CsKNb$_{2}$O$_{6}$ [Amm2, #38] was studied in DFT-r2SCAN, where its formation energy equals -2.71 eV per atom.
Within DFT-r2SCAN, RuCuZn$_{2}$ [Fm$\bar{3}$m, #225] is found to have a formation energy of -0.04 eV per atom.
Within MS-B86bl, CeLi$_{2}$Au$_{3}$ [P4/mmm, #123] is found to have a formation energy of -0.56 eV per atom.
EuCu$_{2}$Ga$_{2}$ [P4/nmm, #129] was studied in DFT-PBEsol, where its formation energy equals -0.39 eV per atom.
TaPtS$_{2}$Se$_{2}$ [Pm, #6] was studied in r2SCAN+D3(BJ) (remark: doubtful: it includes the strain energy of another functional's geometry), where its formation energy equals -0.69 eV per atom.
Within DFT-PBEsol, Ni3Au4 [I4/mmm] (spins ferromagnetic) is found to have a formation energy of 0.06 eV per atom.
PbGeP$_{2}$ [I$\bar{4}$2d, #122] was studied in DFT-r2SCAN, where its formation energy equals 0.08 eV per atom.
CdHgO$_{2}$ [I$\bar{4}$2d, #122] was studied in DFT-PBEsol, where its formation energy equals -0.60 eV per atom.
Within MACE-MPA-0 (machine-learned potential), YLa$_{3}$O$_{6}$ [R$\bar{3}$, #148] is found to have a formation energy of -3.54 eV per atom.
Zr$_{6}$GeSb$_{2}$ [P$\bar{6}$2c, #190] was studied in DFT-r2SCAN, where its formation energy equals -0.72 eV per atom.
Hf$_{3}$S$_{3}$Se$_{2}$Te [P3m1, #156] was studied in r2SCAN+D3(BJ), where its formation energy equals -1.62 eV per atom.
Within DFT (LDA), PuMn2 [P63/mmc] (remark: doubtful) is found to have a formation energy of -0.08 eV per atom.
Sc$_{2}$MoS [R$\bar{3}$m, #166] was studied in SevenNet-l3i5 (machine-learned potential), where its formation energy equals -0.52 eV per atom.
In$_{5}$Al$_{2}$N$_{3}$P$_{4}$ [R3m, #160] was studied in DFT-r2SCAN, where its formation energy equals -0.25 eV per atom.
Within DFT-PBEsol, Au$_{2}$NiSn [P4/mmm, #123] is found to have a formation energy of -0.01 eV per atom.
Sb$_{2}$Ga$_{2}$SSe$_{5}$ [P$\bar{3}$m1, #164] was studied in rev-vdW-DF2, where its formation energy equals -0.36 eV per atom.
Mn$_{4}$As$_{3}$ [C2/m, #12] was studied in DFT-PBEsol (remark: not the ground state), where its formation energy equals -0.18 eV per atom.
Pd5Au4 [C2/m] was studied in PET-OMAD-S (machine-learned potential), where its formation energy equals -0.08 eV per atom.
Within RPA@r2SCAN, MgTlO6Cl [P312] is found to have a formation energy of -0.33 eV per atom.
Within MACE-MPA-0 (machine-learned potential), IrIn$_{2}$ [Fm$\bar{3}$m, #225] is found to have a formation energy of -0.15 eV per atom.
Within DFT-HSE06, ScInPo$_{2}$ [P$\bar{3}$m1, #164] (remark: doubtful: it includes the strain energy of another functional's geometry) is found to have a formation energy of -0.77 eV per atom.
C$_{3}$H$_{9}$Br$_{2}$IS [C2/c, #15] was studied in DFT-HSE06, where its formation energy equals -0.27 eV per atom.
AuBiOS [Cmme, #67] was studied in BLYP (remark: doubtful: it includes the strain energy of another functional's geometry), where its formation energy equals -0.49 eV per atom.
Mg$_{2}$Al$_{2}$O$_{5}$ [P6$_{3}$/mmc, #194] was studied in DFT-HSE06 (remark: doubtful: it includes the strain energy of another functional's geometry), where its formation energy equals -2.91 eV per atom.
Within r2SCAN+D3(BJ), GeBiTe$_{3}$ [R$\bar{3}$, #148] is found to have a formation energy of -0.19 eV per atom.
Within WC, Li$_{2}$PbGeS$_{3}$Se [Cmm2, #35] (ordered Cm structure with 44% unlike-atom pairs) (remark: doubtful: it includes the strain energy of another functional's geometry) is found to have a formation energy of -0.88 eV per atom.
TaTi$_{2}$C$_{2}$ [P6$_{3}$/mmc, #194] was studied in rSCAN (remark: doubtful: it includes the strain energy of another functional's geometry), where its formation energy equals -0.77 eV per atom.
In3GaAs3P [P4/mmm] was studied in DFT-HSE06 (remark: doubtful: it includes the strain energy of another functional's geometry), where its formation energy equals -0.03 eV per atom.
V$_{5}$CuFe$_{4}$ [P4/mmm, #123] was studied in rVV10, where its formation energy equals -0.06 eV per atom.
Sc$_{3}$Pd$_{2}$Zn$_{3}$Ga [P$\bar{6}$, #174] was studied in vdW-DF-C09, where its formation energy equals -0.64 eV per atom.
V2PdAg [P4/mmm] was studied in RPA@r2SCAN, where its formation energy equals 0.08 eV per atom.
FeTa$_{2}$TeS$_{5}$ [Cm, #8] was studied in SevenNet-0 (machine-learned potential) (remark: doubtful: it includes the strain energy of another functional's geometry), where its formation energy equals -0.68 eV per atom.